Calculated properties

Within GFN1-xTB (tight binding), 39R-SiC [R3m] (+1.5% uniaxial strain along [0001]) is found to have a hole mass (harmonic mean over directions) of 1.078 m_e. As measured, unstrained SiC (6H, P63mc) has a hole mass of 1 m_e (single overall value).
Within DFT (PBE), CdHg<sub>3</sub>Zn<sub>2</sub>S<sub>6</sub> [P3m1] (remark: doubtful: the gap is so narrow that the bands may be inverted) is found to have a hole mass (harmonic mean over directions) of 0.120 m_e.
Within r2SCAN+rVV10, In4Te2SeS [P3m1] is found to have a hole mass (harmonic mean over directions) of 0.109 m_e.
CuPt-ordered GaAlAs<sub>2</sub> [R3m] (+1.5% uniaxial deformation along [0001]) was studied in r2SCAN meta-GGA, where its hole mass (harmonic mean over directions) equals 0.178 m_e, its energy relative to the unstrained cell equals 2.135 meV/atom and its uniaxial stress, positive in tension equals 2.091 GPa.
TiSn<sub>2</sub>SiO<sub>8</sub> [Cmm2] was studied in DFT (PBEsol), where its hole mass (harmonic mean over directions) equals 1.561 m_e.
Hf<sub>3</sub>SnO<sub>8</sub> [Pmm2] (-1% uniaxial deformation along [100]) was studied in DFT (PBEsol), where its hole mass (harmonic mean over directions) equals 1.374 m_e.
silicon(IV) oxide [P6<sub>2</sub>22] (+2% isotropic strain within the (11-20) plane) was studied in r2SCAN meta-GGA (remark: doubtful), where its hole mass (harmonic mean over directions) equals 2.633 m_e and its energy relative to the unstrained cell equals 7.325 meV/atom.
ScPb<sub>2</sub>NbO<sub>6</sub> [Pmm2] (+1.6% uniaxial deformation along [010]) was studied in DFT (PBEsol) (remark: doubtful), where its hole mass (harmonic mean over directions) equals 0.525 m_e.